At the DFT-r2SCAN level, tetragonal YAg2Zn2As3O12 (No. 142) shows an enthalpy of formation of -1.60 eV atom⁻¹.

At the a symmetry test for piezoelectricity level, orthorhombic barium tantalum oxide Ba2Ta2O7 (No. 63) shows a maximum thickness-extensional electromechanical coupling k_t² of 0.0 %, a d33,max of 0.0 pC/N, a magnitude of the longitudinal piezoelectric coefficient d33 along c of 0.0 pC/N, a maximum longitudinal piezoelectric stress coefficient of 0.00 C m⁻², a maximum effective transverse piezoelectric coefficient e31,f of 0.00 C m⁻² and a maximum longitudinal piezoelectric voltage coefficient of 0.0 mV m/N.

According to r2SCAN+U, CaMn4O5 (P-1) has a shear modulus μ of 70 GPa and a Young's modulus of 182 GPa.

According to DFT-r2SCAN, titanite-type CaSi2O5 has a first-step mass uptake from ice of 4.1 %.

At the DFT-r2SCAN level, rhombohedral Li3GeSb3Te7 (No. 160) shows an enthalpy of formation of -0.43 eV atom⁻¹.

According to DFT-r2SCAN, tetragonal Zn2SeS (No. 115) has a ρ of 4.76 g/cm3, a decomposition energy (negative if stable) of 10 meV atom⁻¹ and an atomization energy per atom of 3.01 eV atom⁻¹.

According to DFT-r2SCAN, rhombohedral hafnium niobium oxide HfNb3O6 (No. 148) (temperature: 300, grain: 50) has a lattice thermal conductivity along [001] at 300 K obtained by solving the BTE with r2SCAN force constants of 14.72 W/m·K and a fraction of bulk lattice thermal conductivity retained at a grain size of 50 nm at 300 K (r2SCAN) of 31 %.

At the Boltzmann equation in r2SCAN+rVV10 level, MgCdZnAs2 (I41/acd) shows a proportion of κ_lat due to interband phonon tunnelling at 300 K (r2SCAN with vdW interactions) of 40 %, a max/min LTC anisotropy at 300 K (DFT-r2SCAN + BTE) of 1.17, a lowest principal lattice thermal conductivity at 300 K from the phonon Boltzmann equation with r2SCAN force constants of 0.76 W/m·K, a mean fractional phonon linewidth ⟨Γ/ω⟩ at T = 300 K from vdW-corrected r²SCAN of 5.7 % and a κl,avg (300 K, phonon BTE, r2SCAN) of 0.84 W/m·K.